Computed values

| compound | symmetry | system | method | remark | result |
|---|---|---|---|---|---|
| B solute at the Σ17 (530)[001] symmetrical tilt GB in bcc W | - | 0.88 nm² per solute atom | RPBE | the same calculation in r2SCAN missed its lab check | solute binding energy at the most stable site relative to an interstitial site in bulk W, negative if bound -3.60 eV |
| Nb2N | P-31m | Y migration by the vacancy mechanism, on Nb's site, paired with a vacancy of Nb | PBEsol on r2SCAN geometries | not checked against measurements; activation energies built on it missed their lab check | migration barrier within the (001) plane 3.44 eV; upper limit on the migration energy for diffusion in all three dimensions 3.67 eV; highest saddle-point energy for solute jumps, relative to the most stable solute–vacancy pair 2.08 eV |
| 4H-silicon carbide | - | Sc_Si-v_Si, kk configuration on Si sites, total magnetic moment 1 μ_B for q = 0 and 2 μ_B for q = -1 | r²SCAN | the same atoms are lower as another defect; the spin is unsure; may be a broken-symmetry spin state; such values missed their lab check | E(q = 0, Req of q = -1) − E(q = 0, Req of q = 0) 0.41 eV; electron–phonon coupling strength (Huang–Rhys factor) in charge state 0, from the geometry of charge state -1 6.1; energy of the effective phonon mode at charge 0, 1D configuration coordinate for the 0/-1 transition 59 meV; E(q = -1, Req of q = 0) − E(q = -1, Req of q = -1) 0.35 eV; electron–phonon coupling strength (Huang–Rhys factor) in charge state -1, from the geometry of charge state 0 6.0; energy of the effective phonon mode at charge -1, 1D configuration coordinate for the 0/-1 transition 49 meV |
| iodine loss from adsorbed SiICH3 (SiICH3* → SiCH3* + I*) on the Mo/Si-terminated (110) slab of tetragonal MoSi2 | - | - | rev-vdW-DF2 | this method missed its lab check; the saddle has no imaginary mode on a rigid slab | intrinsic activation energy of the surface step, from the adsorbed reactant 0.01 eV |
| Al/H co-substituted tetragonal ZrO2 of space group P42/nmc, with Al on 6.25% of cation sites and H on 3.12% of anion sites | - | 0 GPa, Zr30Al2O62H2 quasirandom supercell, single configuration | r2SCAN+rVV10 | - | ECN of H 3.0; average bond length lav of H 2.137 Å |
| the gas-phase dissociative ionization e⁻ + BMe2(Me-amd) → BMe(Me-amd)⁺ + CH3 + 2 e⁻ | - | Me-amd: N,N'-dimethylacetamidinato | CCSD(T)//ωB97X-D3(BJ) | not checked against measurements | thermodynamic energy threshold E_thr at 0 K 8.57 eV |
| amorphous In-Ga-Zn-O (In:Ga:Zn = 4:1:1) | - | O atom (neighbours In at 2.10 Å (which has 5 O), In at 2.15 Å (5 O), In at 2.18 Å (4 O); 2.34 Å from the defect) at an O vacancy with one H 3.6 Å away (charge -1; as H on metal; the missing O was bonded to 2 In, 1 Ga and 1 Zn; the metals nearest to the vacant site are Zn at 1.8 Å, In at 1.8 Å, Zn at 2.5 Å, In at 2.7 Å and In at 3.5 Å) | HSE06 ΔSCF on r2SCAN geometries | not checked against measurements; a learned potential made the glass; it may ionize in a larger cell; metals trap two of the electrons, and in HSE06 such forms are almost never as stable as charge +1; without the cell's charged background, about 0.2 eV higher per unit of positive charge | O 1s core-level binding energy shift relative to the O average in the defect-free film -1.02 eV |
| otherwise clean GaP(110) | - | reaction SiH3* → SiH2* + H* (decomposition of an adsorbed fragment; the group's H moves to a surface Ga atom that is two bonds from its site, and its Si atom bonds to a surface P atom that is three or more bonds from its site) at two bonded surface atoms (Ga-SiH3 and P-H), 1.25 nm² cell | rev-vdW-DF2//r2SCAN+rVV10 | not checked against measurements | ΔE_rxn -0.07 eV; reaction energy (to the product, at the best site found) -0.21 eV |
| amorphous In-Ga-Zn-O (In:Ga:Zn = 5:1:3) | - | O atom (bonded to 1 In, 1 Ga and 2 Zn; 3.26 Å from the defect) at interstitial H (charge +1; as a hydroxyl; nearest metals Ga at 2.3 Å, In at 2.5 Å, Ga at 2.8 Å, In at 2.9 Å and Zn at 3.0 Å) | HSE06 on r2SCAN geometries | such values missed their lab check; a learned potential made the glass; includes a lasting rearrangement of the glass | ¹⁷O quadrupole coupling constant (C_Q) -2.68 MHz |
| HfZrO4 | Pc | Mg on Hf's site next to Ti on Hf's site, polar orthorhombic phase, Hf and Zr in alternate (001) planes, charge -1, spin 1/2, about C1 symmetry, nucleus: Mg with 6 O at 2.08 to 2.34 Å, part of the defect, 2.1 Å from the atom with the most spin | HSE | this charge is never the stable one | magnesium-25 quadrupole coupling constant eQV_zz/h 4.59 MHz; η 0.23; atomic spin population (Voronoi partitioning) -0.005 electrons; atomic s spin population ρs (PAW sphere) -0.001 electrons; p contribution to the site's PAW-sphere spin magnetisation -0.001 electrons |
| Mo (molybdenum) | No. 229 | ordered alloy formed by replacing 1 out of every 16 Mo atoms with Pd, charge-neutral Mo15Pd cell with Pm-3m symmetry, uniaxial tensile loading along [100], all other stress components relaxed to zero | r²SCAN | - | transverse strain along [010] at 12.5% tensile strain -3.8 %; transverse strain along [010] at 15% tensile strain -4.8 % |
| beta-silicon nitride | No. 176 | point defect Al_Si, neutral spin-1/2 defects at 1×10²⁰ cm⁻³, direction-averaged | HSE06 (partly with r2SCAN force constants) + T-matrix and Boltzmann transport | the same calculation in r2SCAN missed its lab check; leaves out scattering by the defect's spin or reorientation; this method makes the pure crystal's conductivity far too high | 300 K thermal resistivity rise due to defects 3.3 m K/kW |
| low-density amorphous InGaZnO4 (5.53 g/cm³) | - | O atom (bonded to 2 In and 1 Ga; 3.61 Å from the defect) at interstitial H (charge +1; as a hydroxyl; nearest metals In at 2.5 Å, In at 2.6 Å, Ga at 2.9 Å, In at 3.2 Å and In at 3.5 Å) | r²SCAN | such values missed their lab check; a learned potential made the glass | ¹⁷O quadrupole coupling constant (C_Q) 4.63 MHz; quadrupole asymmetry parameter η 0.53 |
| LaCl3 (10-10) surface | - | reaction La* + PF3(g) → La(PF3)* at a top La atom (originally bonded to 8 Cl), surface unit cell of 1.96 nm² | rev-vdW-DF2//r2SCAN+rVV10 | not checked against measurements | reaction energy of the ligand's uptake -0.40 eV |
| F⁻/NH4⁺ etching of the Si-H bond of the Si(GeH3)3-H cluster (model for SiGe) in water | - | with 3 extra water molecules treated explicitly, 1 mol L⁻¹ preassembled etchant, via an associative pathway | r2SCAN-D4/SMD//B3LYP-D4 | this method missed its lab check | Gibbs free energy of the reactant complex relative to the separated reactants at 25 °C 26.3 kJ mol⁻¹; G(TS1) − G(separated reactants) for Si–F formation at 25 °C 77.1 kJ mol⁻¹; ΔG(separated reactants → intermediate adduct) at 25 °C 57.7 kJ mol⁻¹; ΔG‡ of TS2 (Si–H scission with H transfer, 25 °C) measured from the separated reactants 92.9 kJ mol⁻¹; G(product complex) − G(separated reactants) at 25 °C 2.4 kJ mol⁻¹ |
| gas-phase dissociative ionization e⁻ + SbCl3(PMe3) → SbCl2(PMe3) + Cl⁺ + 2 e⁻ | - | - | B2GP-PLYP-D3(BJ)//ωB97X-D3(BJ) | not checked against measurements | thermodynamic energy threshold E_thr at 0 K 16.21 eV |
| theta-Al2O3 | C2/m | Ga on Al's site next to interstitial H, charge +1, C1 symmetry, local vibrational mode: the 3rd highest of 3, a bend or wag of H across its bonds to O and O | r²SCAN | - | fraction of the mode's kinetic energy localized on the defect's H atom 0.95; modal KE fraction (O neighbour, 1.09 Å from defect H) 0.02 |
| amorphous Ga-Zn-O with Ga:Zn = 1:2 | - | O atom (bonded to 1 Ga and 2 Zn; 2.89 Å from the defect) at an O vacancy holding two H (charge +2; as one H on metal and a hydroxyl; the missing O was bonded to 1 Ga and 3 Zn; nearest metals Zn at 1.7 Å, Zn at 2.0 Å, Zn at 2.9 Å, Ga at 3.0 Å and Zn at 3.1 Å) | LAK on r2SCAN geometries | such values missed their lab check; a learned potential made the glass; includes a lasting rearrangement of the glass | ¹⁷O quadrupole coupling constant (C_Q) 4.89 MHz |
| SiCl4 on Ru/Si-terminated RuSi(110) (CsCl type) with 12.3 F/nm² precoverage | - | 0.97 nm² surface supercell | RPBE//rev-vdW-DF2 | the same calculation in rev-vdW-DF2 missed its lab check on clean surfaces; the surface itself rearranges; the layer rearranges into a lower form than its reference; an adsorbed state may be short-lived; the layer has a lower arrangement that the search missed; may include a further rebuilding of the surface | binding energy to the surface (negative if bound) 0.20 eV; shift in adsorption energy vs. the clean surface (positive if weaker) -0.20 eV |
| As dangling bond (backed by one As, one Ga and one In) with added OH near the interface of Al2O3 on As-terminated In0.5Ga0.5As(001) | - | 1.3 Å deep in In0.5Ga0.5As, measured from interface 2, its As-terminated (001) bottom face adjoining Al2O3 | r²SCAN | one site in one model; the site was built around H, so may be tight; a lower structure may be missing; the passivant doesn't stay bonded at the defect; the defect moves or rebonds away from this site; its depth differs with its charge; not checked against measurements | EB vs. free OH radical, positive if bound, constant charge -1 2.90 eV; energy released on binding a free OH radical, EF at the VBM of In0.5Ga0.5As 3.34 eV; energy released on binding a free OH radical, Fermi level at the middle of the In0.5Ga0.5As band gap 3.43 eV; binding energy of OH (positive for bound) referenced to the free OH radical, EF at the conduction-band minimum of In0.5Ga0.5As 3.53 eV |
| CH3F* → CH3* + F* on the Ni/Si-terminated NiSi(010) surface (lattice parameters b < a < c) | - | - | harmonic transition-state theory on r2SCAN+rVV10//rev-vdW-DF2 | the same calculation in rev-vdW-DF2 missed its lab check on barriers; a structure isn't fully relaxed | log10 kf(200 °C) in s⁻¹ 8.0; log10 kf(300 °C) in s⁻¹ 8.8; log10 kf(400 °C) in s⁻¹ 9.4; log10 of the reverse rate constant in s⁻¹ at 300 °C, per site at unit coverages -16.7; base-10 logarithm of the reactive sticking coefficient at 300 °C -3.1 |
| gaseous BiF5 in the saturated vapor over solid BiF5 | - | chain structure, space group I4/m, 1 formula unit per primitive cell | r2SCAN+rVV10//rev-vdW-DF2 | the same calculation in rev-vdW-DF2 missed its lab check on differences between like compounds; melting and decomposition are ignored; the crystal's bond lengths may be wrong, to judge by measurements | mole fraction at the temperature giving a vapor pressure of 1 Torr 0.15 |
| gaseous IrCp(PF3) | - | name: (cyclopentadienyl)(trifluorophosphine)iridium | G0W0@ωB97X-D3(BJ)//ωB97X-D3(BJ) | not checked against measurements; a ground state's spin is unsure | vertical ionization energy from occupied level 1 (counted from the HOMO, degenerate levels as one) 7.3 eV; vertical ionization energy from occupied level 2 (counted from the HOMO, degenerate levels as one) 7.5 eV; vertical ionization energy from occupied level 3 (counted from the HOMO, degenerate levels as one) 8.1 eV; vertical ionization energy from occupied level 4 (counted from the HOMO, degenerate levels as one) 8.6 eV; vertical ionization energy from occupied level 5 (counted from the HOMO, degenerate levels as one) 8.8 eV; vertical ionization energy from occupied level 6 (counted from the HOMO, degenerate levels as one) 9.2 eV |
| ZrO2(-111) (monoclinic), hydroxylated, 4.5 bridging OH·nm⁻² | - | ordered monolayer of the aminosilane C22H49NSi (O-H* + R-SiMe2(NMe2) → O-SiMe2R* + HNMe2, R = octadecyl), surface density 2.25 molecules per nm², 1 in each cell | optB88-vdW on rev-vdW-DF2 geometries | this kind of calculation missed its lab check; such changes were mostly too negative; includes a rearrangement of the surface | coating-induced vacuum level shift without band bending 0.12 eV |
| freestanding (110)-oriented rutile SnO2 (P42/mnm) film 6 cation layers thick | - | bare 2×1 supercell of 43 Å² with 1 Zn substituting for Sn and 1 O vacancy, dopants in cation layer 2 from the surface | r2SCAN+rVV10 | not checked against measurements; the k-mesh can miss a band edge | ionisation potential of the dopant-side surface 7.69 eV; VBM depth below the far-side vacuum level 7.76 eV; electron affinity of the surface near the dopants 6.54 eV; electron affinity of the far surface 6.60 eV; calculated band gap (counting any surface states) 1.16 eV |
| Y segregated to the coincidence interface between Mo(110) and TiN(001) | - | A = 0.84 nm² per solute, coincidence lattice of 12:10 surface meshes, azimuthal rotation 26.2°, TiN strained by -1.9% and -4.1% | r²SCAN | this method missed its lab check; an idealized interface, with no sites tried inside the TiN; the fracture surfaces are metastable | Rice-Wang ΔW_sep per solute, solute retained on the cleaved TiN surface (< 0 embrittling) 1.88 eV; ΔW_sep/A, solute on the TiN fracture surface 0.36 J m-2 |
| Al | Fm-3m | Co-N pair (Co on Al's site and interstitial N), 108-site supercell, 3.46 Å apart, sharing 2 host neighbours, N beside 4 Al | r²SCAN | - | atomic magnetic moment of cobalt 0.02 μ_B; atomic magnetic moment of nitrogen 0.00 μ_B |
| Cu-Al compound Cu3Al | No. 59 | freestanding 0.76-nm-diameter nanowire oriented along the [100] direction, 16-atom periodic unit of composition Al4Cu12, a shorter than b | RPBE on rescaled r2SCAN geometries | this method missed its lab check on elements' work functions | WF 4.38 eV |
| transition state 2 along the aqueous HF + H3PO4 pathway cleaving Si-N in Si(NH2)(OH)2-N(SiH3)2, a cluster representing silicon nitride | - | 3 further explicit waters, etchant at 1 mol/L, its parts already together, associative path; at this point: H transfer | B3LYP-D4/C-PCM | - | d(Si–N) for the bond to the leaving group 1.872 Å; imaginary frequency magnitude 773 cm-1 |
| a-Ta2O5 (4.7 OH/nm²) | - | etch step *Ta + *OH + HF(g) + NH3(g) → *Ta-F + H2O(g) + NH3(g) (HF turning OH into H2O, with NH3 as the proton's relay), at a site with one Ta that starts bonded to O at 1.88, O at 1.89, O at 1.90, O at 1.91 and O at 2.05 Å, 1.27 nm² cell | r2SCAN+rVV10 | one patch of a glass that a learned potential made; the saddle covers only a later part of the step; the surface is metastable, as it has a lower form | change in surface-normal dipole per cell at the TS vs. the pre-reaction surface (outward positive) 0.18 e Å |
| Ruddlesden-Popper Sr4Ti3O10 | - | (001) film at +0.5% biaxial strain, space group I4/mmm, the ideal Ruddlesden-Popper cell's axes a ≤ b, single domain at 0 K and fixed strain | r2SCAN+rVV10 with PBEsol's Born charges and ε∞ | this method missed its lab check; functionals disagree on whether it's polar | intermediate principal value of the static permittivity tensor 1580; largest principal static dielectric constant 1580 |
| La-incorporated HfO2/SiO2 on Si(001) | - | O atom (bonded to 1 B at 1.35 Å and 1 Si at 1.67 Å with an angle of 136°; bonded to the added B; 0.3 Å into the Si from the Si/SiO2 interface at the channel's lower face) at a Si dangling bond (backed by two Si and one O) with B in place of the Si (charge 0; 1.0 Å into the Si from the Si/SiO2 interface at the channel's lower face) in a stack | HSE | one small model of the interface | oxygen partial atomic charge (IAO scheme, ground state) -0.62 e |